First-principles data

r²SCAN gives the Ba-Rh-Al compound BaRhAl11 (space group C2/m, #12) an intraband plasma frequency of 5.41 eV, a root-mean-square Fermi velocity of 7.65 ×10⁵ m/s, a λ × ρ0 of 13.9 ×10⁻¹⁶ Ω m², a minimum plasma frequency of 4.06 eV, a ħω_p (max) of 6.47 eV and a ρ0λ along the best axis of 10.3 ×10⁻¹⁶ Ω m².
r²SCAN gives the palladium tin antimonide Pd3SnSb (space group Cm, #8) an average volume per atom of 19 Å3/atom.
r2SCAN with spin–orbit coupling predicts that RbLaHgS3 (space group Cmcm) has a valence-band spin splitting Δv of 0.00 meV, a coefficient α of the SOC-induced valence-band spin splitting of 0.00 eV Å, a spin-orbit-induced spin splitting in the conduction band of 0.00 meV and a conduction-band spin-splitting coefficient α of 0.00 eV Å.
r²SCAN predicts that the Sr-Pt compound SrPt (space group Cmcm, #63) has an unscreened Drude plasma frequency ħω_p of 1.69 eV, a lowest principal unscreened plasma frequency of 1.11 eV, a ħω of the lowest plasmon of 6.78 eV, a solar absorptance at zero transmittance of 55 %, a visible light transmission (VLT) through a 10 nm film of 36 % and a spectral width of the hyperbolic regime of 0.00 eV.